* (100)-oriented ordered Ge0.5SiSn0.5C surface (I-4m2), 6.9 Å film: WC work function 4.53 eV
* (10-10)-oriented Ag1 Li1 surface (R-3m), 5.1 Å film: PBE work function 3.54 eV
* (111)-oriented L12 Fe3Ge surface, 4.1 Å film: PBEsol work function 4.83 eV
* C40 TaSi2 (P6222), (0001) surface, 6.6 Å film: PBE work function 4.20 eV; vs measured: TaSi2 (P6222): work function = 4.71 eV (298 K)
* (10-10)-oriented Al1 Ni1 Y1 surface (P-62m), 12.1 Å film: r²SCAN work function 3.01 eV
* (101)-oriented C16 Zr2Ni surface (I4/mcm), 4.1 Å film: r²SCAN work function 3.56 eV
* Ge1 In2 Te4, 2D form: MS2 work function 5.24 eV
* (010)-oriented C4 Hf1 Nb1 Ta2 surface (C2/m), 7.9 Å film: r²SCAN work function 3.70 eV
* Au (Fm-3m), (111) surface, 12.0 Å film: PBE work function 5.20 eV; vs measured: work function = 5.33 eV (single crystal, (111) face, recommended from several methods)
* ZrN (P63/mmc), (10-10) surface, 8.2 Å film: PBEsol work function 3.97 eV; vs measured: ZrN (Fm-3m): work function = 3.9 eV
* (10-10)-oriented Li1 Ta1 Zr1 surface (P63/mmc), 16.5 Å film: optB86b-vdW work function 3.56 eV
* (110)-oriented Al1 Mn1 surface (P4/mmm), 7.7 Å film: LDA work function 4.67 eV
* (001)-oriented C3 Ta2 V1 surface (Immm), 9.3 Å film: r²SCAN work function 3.79 eV
* (010)-oriented Mo1 Nb1 Si8 W2 surface (Cmmm), 11.9 Å film: PBEsol work function 4.47 eV
* Se1 Te1 Zr1, 2D form: HSE06 (remark: doubtful: the step to a band edge, which was taken from another method's bands, may not hold here) work function 5.08 eV
* Hf1 Se4 Ta1 (P2/m), 2D form, 2 layers: PBE+D3(BJ) work function 4.83 eV